Calculated properties

When neutral S on the Se site in CdHg3S3Se3Zn2 in P31m, no. 157 (36-atom cell) is calculated with PBEsol, the calculated energy separation between the highest filled and lowest empty states is 0.126 eV. We ran BLYP on PbSe2Sn in R-3m, no. 166 and found that its calculated energy separation between the highest filled and lowest empty states is 0.084 eV. When Hf2Se6Zr in P-3m1, no. 164 is calculated with PBEsol, the calculated energy separation between the highest filled and lowest empty states is 0.131 eV. We ran PBE0@PBE on a neutral Ga interstitial in InGa4AlN6 in P3m1 (36-atom cell) and found that its calculated energy separation between the highest filled and lowest empty states is 1.372 eV, its total magnetic moment per cell is 1 μB and its largest local magnetic moment (spin contribution) is 0.129 μB. We ran r2SCANh on S at the Cl position in Cl3Sc in R-3, no. 148 (under +1.5% of biaxial strain in the (0001) plane, 1 in 24) and found that its calculated energy separation between the highest filled and lowest empty states is 2.207 eV, its total magnetic moment per cell is 1 μB and its largest local magnetic moment (spin contribution) is 0.623 μB. We ran PBE on a neutral Bi-on-Ru antisite in Bi2Ru2O7 in I41/amd (44-atom cell) and found that its calculated energy separation between the highest filled and lowest empty states is 0.000 eV. When a neutral Ga vacancy defect (next to 1 Ga and 3 Se) in Ga3InS2Se2 in P3m1, no. 156 (32-atom cell) is calculated with PBE+D3(BJ) (remark: doubtful: the moment doesn't fit the electron count, so bands are partly filled on this k-mesh), the calculated energy separation between the highest filled and lowest empty states is 0.000 eV. When Er at the Ga position in AsGa in I-4m2, no. 119 (under +3% of biaxial strain in the (001) plane, 1 in 16) is calculated with PBEsol, the calculated energy separation between the highest filled and lowest empty states is 0.000 eV. When Ge substituting for P (next to 1 Al and 3 In) in In2AlP3 in P3m1 (1 in 12) is calculated with HSE06, the calculated energy separation between the highest filled and lowest empty states is 0.000 eV. We ran PBE on Bi at the Sb position (next to 4 Al) in Al2Ga3Sb5 in I-4m2, no. 119 (10% Bi) and found that its calculated energy separation between the highest filled and lowest empty states is 0.080 eV. We ran PBE on a neutral In vacancy defect in Ga2InN3 in P63mc, no. 186 (36-atom cell) and found that its calculated energy separation between the highest filled and lowest empty states is 0.000 eV. We ran PBEsol on Ga substituting for Cd (next to 1 S and 3 Se) in Cd2SSe in P3m1 (25% Ga) and found that its calculated energy separation between the highest filled and lowest empty states is 0.000 eV. We ran PBEsol on a neutral Si vacancy (site 4 of 4) in GeSi2 in C2/m (36-atom cell) and found that its calculated energy separation between the highest filled and lowest empty states is 0.000 eV. We ran PBEsol on Sb4Se3Te3 in P-1, no. 2 and found that its calculated energy separation between the highest filled and lowest empty states is 0.032 eV. We ran HSE06@PBE on a neutral Si vacancy in Zr3Si3N8 in R3 (28-atom cell) and found that its calculated energy separation between the highest filled and lowest empty states is 1.642 eV. We ran LDA on As3Ga8P3Sb2 in Pm, no. 6 and found that its calculated energy separation between the highest filled and lowest empty states is 0.000 eV. When Hf substituting for Sc (site 1 of 3) in Sc5AlN6 in C2/m (1 in 10) is calculated with PBEsol, the calculated energy separation between the highest filled and lowest empty states is 0.000 eV. We ran HSE06 on a neutral native N interstitial in GeN8Si5 in Pm, no. 6 (28-atom cell) and found that its calculated energy separation between the highest filled and lowest empty states is 2.894 eV, its total magnetic moment per cell is 1 μB and its largest local magnetic moment (spin contribution) is 0.591 μB. We ran PBE on Br substituting for Se in Hg2SSe in P3m1 (1 in 9) and found that its calculated energy separation between the highest filled and lowest empty states is 0.000 eV. When F at the O position (site 4 of 4) in CuGaO8W2 in P2, no. 3 (1 in 16) is calculated with HSE06, the calculated energy separation between the highest filled and lowest empty states is 1.244 eV, the total magnetic moment per cell is 1 μB and the largest local magnetic moment (spin contribution) is 0.376 μB. We ran GFN1-xTB (tight binding) on a neutral Se vacancy defect (next to 3 W) in MoSe4W in P-6m2, no. 187 (24-atom cell) (remark: doubtful: it relaxed to a cell whose proportions differ from the given one's by over 8%) and found that its calculated energy separation between the highest filled and lowest empty states is 0.179 eV. We ran rev-vdW-DF2 on a neutral native Mo interstitial in MoS4W in P-6m2, no. 187 (under -1% of biaxial strain in the (0001) plane, 24-atom cell) and found that its calculated energy separation between the highest filled and lowest empty states is 0.000 eV. We ran PBEsol on a neutral Cu interstitial in alpha-quartz GeO2 in P3121 (27-atom cell) and found that its calculated energy separation between the highest filled and lowest empty states is 0.000 eV. When Se4SnTi in P3m1, no. 156 is calculated with PBEsol, the calculated energy separation between the highest filled and lowest empty states is 0.000 eV.